First-principles data

## VPd4Cu3 [Pmma, orthorhombic], neutral vanadium-on-palladium antisite defect (site 1 of 2), 32-atom supercell, referenced to the pure elements
GAM results
remark: doubtful: it includes the strain energy of another functional's geometry
E_form: 0.4 eV

## K2CuNbSe4(010) surface [Fddd, orthorhombic], t_film = 6.7 Å
PET-OMAD-S+D3(BJ) (machine-learned potential) results
surface energy: 0.4 J m⁻²

## Fe3Ir [Pmmn, orthorhombic]
r2SCAN results
remark: doubtful: it relaxed to a cell whose proportions differ from the given one's by over 8%
volume per atom: 13 Å3/atom

## CoPSe (cobalt phosphoselenide) [Pca2_1, orthorhombic], (010) surface plane, t_film = 11.1 Å
PBEsol results
computed VBM–CBM gap: 0.5 eV